DFT results

| compound | space group | case | method | remark | result | experiment |
|---|---|---|---|---|---|---|
| InGaSb2 | P3m1 | uniaxial [11-20] strain of -3%, laterally clamped | PBEsol | - | lowest zone-center optical phonon frequency (negative if imaginary) 26.09 cm^-1 | - |
| Sr2CaGa3Sn3H3 | R3 | on the lattice of Sr2CaGa3Ge3H3 | PBEsol | without LO-TO splitting | maximum zone-center phonon frequency (no LO-TO splitting) 1267 cm^-1 | - |
| rock salt GeSe | - | - | PBE | - | ρ_calc 5.548 g/cm³; mean distance to the closest neighbouring atom 2.831 Å; cell parameter a 5.662 Å; mean Se-site bond distance (CN = 6) 2.831 Å | a = 5.73 Å (high-temperature cubic B1); GeSe (Pnma): density 5.6 g/cm³ |
| CdHgSeTe | P3m1 | - | r2SCAN | - | lowest zone-center optical phonon frequency (negative if imaginary) 21.43 cm^-1 | - |
| Pb3SnSeTe3 | P4/mmm | - | PBEsol | - | E_f -0.37 eV/atom | - |
| KLaRu2O6 | I-42m | -1.5% equibiaxial strain in (001) | r2SCAN | - | (001) out-of-plane strain 1.242 % | - |
| Mn | Im-3m | - | PBE | not the ground state | mean density of states in a window of roughly ±0.2 eV centred on E_F 2.065 states/eV per atom; mean carrier speed at the Fermi energy 2.571 10⁵ m/s; near-E_F spin polarization 55.95 %; polycrystalline shear modulus in the Voigt-Reuss-Hill approximation 57.45 GPa; Hill Young's modulus E_H 159.7 GPa; elastic tensor component C11 258.0 GPa | Mn (I-43m): Young's modulus 195 GPa; Mn (complex cubic, I-43m): shear modulus 82.6 GPa (polycrystal) |
| TiNbSi4 | Pmma | -4.5% equibiaxial strain in (001) | PBEsol | - | cell volume per atom 13.5 Å³/atom | - |
| Pd8Ge3Si | P-6m2 | fixed Ni8Ge3Si cell | LAK | - | mean density of states in a window of roughly ±0.4 eV centred on E_F 0.289 states/eV per atom | - |
| SnSi3 | R3m | +1.5% equibiaxial strain in (0001) | HSE06 | - | calculated smallest valence-to-conduction band gap at the same k-point 0.489 eV | - |
| Ni2PdSn | Fm-3m | on the lattice of Ni2AuSn | PBE | - | calculated band-gap energy 0.00 eV | - |
| WTiO4 | Cmmm | pressure: 8 GPa | PBEsol | - | cell parameter a 6.564 Å; unit cell dimension b 6.779 Å; lattice constant c 2.806 Å; ρ_calc 7.864 g/cm³; mean distance to the closest neighbouring atom 1.946 Å | - |
| W3MoSe8 | Pmm2 | +4.5% biaxial strain in the (010) plane | PBE+D3(BJ) | - | calculated band-gap energy 0.50 eV | - |
| Ni3Ga | Pm-3m | on the lattice of Ni3Si | PBEsol | - | lowest zone-center optical phonon frequency (negative if imaginary) 188.2 cm^-1 | - |
| InGa4AlN6 | P3m1 | - | rev-vdW-DF2 | - | calculated smallest valence-to-conduction band gap at the same k-point 0.863 eV | - |
| rutile TiO2 | - | - | rigid-ion Morse (force field) | - | lowest zone-center optical phonon frequency (negative if imaginary) 224.9 cm^-1 | - |
| Mo4S2Se3Te3 | Pm | +1.5% [100] uniaxial strain | PBE+D3(BJ) | - | cell parameter a 6.037 Å; unit cell dimension b 3.287 Å; lattice constant c 12.72 Å; ρ_calc 7.028 g/cm³; mean distance to the closest neighbouring atom 2.557 Å; minimum first-shell distance around Se 2.514 Å | - |
| RuFe2Pd | P4/mmm | at 2 GPa | r2SCAN | doubtful | magnetic moment per atom 0.00 Bohr magnetons per atom | - |
| NaIn3 | Pm-3m | - | vdW-DF-cx | - | polycrystalline P-wave velocity 2.897 km s⁻¹; transverse sound velocity v_t of the polycrystalline aggregate 1.498 km s⁻¹; Debye temperature (elastic) 170.3 K | - |
| Fe2NiCu | Cm | - | PET-OMat-S (machine-learned potential) | - | E_f 0.08 eV/atom | - |
| AgO4I | I-42m | +1% equibiaxial strain in (001) | PBE+D3(BJ) | without LO-TO splitting | maximum zone-center phonon frequency (no LO-TO splitting) 762 cm^-1 | - |
| Sr2TiRuO6 | P4/mmm | -2.25% biaxial strain in the (001) plane | SevenNet-0 (machine-learned potential) | - | strain-induced change in total energy 11.58 meV atom⁻¹; average of the two in-plane principal stresses (tension taken as positive) -7.035 GPa | - |
| Ba2SrTi3O9 | P4/mmm | -4.5% [100] uniaxial strain | PET-OMat-S (machine-learned potential) | - | cell volume per atom 12.6 Å³/atom | - |
| In5Sn | R32 | -2% equibiaxial strain in (0001) | PBEsol | doubtful | strain-induced change in total energy 1.781 meV atom⁻¹ | - |